compound & symmetry & method & remark & ΔE$_f$ [eV per atom] & observed \\
\hline
TiMo$_2$N$_3$ & No. 187 & MACE-MPA-0 (machine-learned potential) & - & -0.76 & - \\
WMoSTe$_3$ & No. 156 & rev-vdW-DF2 & - & -0.30 & - \\
TaSbS$_5$ & No. 107 & PBEsol & - & -0.15 & - \\
SrMnBi2 & P4/nmm & PBEsol & - & -0.33 & - \\
SnSi$_4$C$_5$ & No. 160 & PET-OMAD-S+D3(BJ) (machine-learned potential) & - & 0.00 & - \\
SrHfP$_6$ & No. 8 & PET-MAD-S 1.6 (machine-learned potential) & - & -0.50 & - \\
YVN$_2$Br$_2$ & No. 160 & revPBE & doubtful: it includes the strain energy of another functional's geometry & -0.97 & - \\
TiCoNiAg & No. 99 & LDA & doubtful: it includes the strain energy of another functional's geometry & -0.14 & - \\
In3PAs2 & Pmm2 & r2SCAN & - & -0.38 & - \\
NbMoS$_2$Se$_2$ & No. 156 & rev-vdW-DF2 & - & -0.94 & - \\
RhCo$_2$ & No. 12 & LDA & doubtful: it includes the strain energy of another functional's geometry & 0.09 & - \\
NbPtS$_2$Se$_2$ & No. 10 & PBE+D3(BJ) & - & -0.54 & - \\
In$_4$P$_2$AsSb & No. 8 & PBE & - & -0.17 & - \\
GeSi$_2$ & No. 164 & r2SCAN & doubtful: it includes the strain energy of another functional's geometry & 0.02 & - \\
TaMoSe$_4$ & No. 187 & PBE+D3(BJ) & - & -0.73 & - \\
cubic Cs3Sb & Fm-3m & r2SCAN & - & -0.53 & - \\
MoNbRe2 & C2/m & PBE & doubtful: it includes the strain energy of another functional's geometry & -0.02 & - \\
HfTi2NbN4 & P4mm & LAK & doubtful: it includes the strain energy of another functional's geometry & -1.60 & - \\
TiNiSi$_4$ & No. 38 & LAK & doubtful: it includes the strain energy of another functional's geometry & -0.03 & - \\
LiFeNbO4 & Imma & optB88-vdW & doubtful: it includes the strain energy of another functional's geometry & -2.14 & - \\
CoAuSb$_4$ & No. 12 & vdW-DF2 & - & 0.36 & - \\
PtIr$_2$CoSi$_4$ & No. 6 & MS2 & doubtful: it includes the strain energy of another functional's geometry & -0.53 & - \\
Al$_8$Te$_3$Se$_3$S$_2$ & No. 6 & PBE+D3(BJ) & - & -0.55 & - \\
Mg7SeTe6 & R-3m & PBE & - & -0.86 & - \\
RuNbN$_2$ & No. 141 & LDA & doubtful: it includes the strain energy of another functional's geometry & -0.51 & - \\
Bi$_8$Se$_3$Te & No. 156 & r²SCAN+D3(BJ) & - & -0.16 & - \\
LuYOsAg & No. 216 & PET-MAD-S 1.6 (machine-learned potential) & - & -0.31 & - \\
Pt2Si & I4/mmm & PET-OMat-S (machine-learned potential) & - & -0.72 & formation enthalpy = -213.4 kJ/mol \\
Ge2SiC & Cm & r2SCAN & - & 0.45 & - \\
GaAlNSb & No. 25 & PET-OMAD-S (machine-learned potential) & - & -0.18 & - \\
Pt$_2$PdCoSi$_4$ & No. 6 & PBEsol & - & -0.70 & - \\
scandium aluminate & No. 155 & AM05 & doubtful: it includes the strain energy of another functional's geometry & -3.33 & - \\